How well do first-principles methods describe BaC6 (P63/mmc)?

Resistivity at 300 K. Calculations give 8.57 μΩ cm with r²SCAN. Measurements give 3.85 μΩ cm (in the basal plane, 300 K, electrical conductivity, graphite intercalation compound).

Band gap. Calculations give 0.00 eV with HSE, 0.00 eV with r²SCAN and 0.00 eV with r²SCAN+rVV10. Experiment gives 0 eV (a metal, no gap).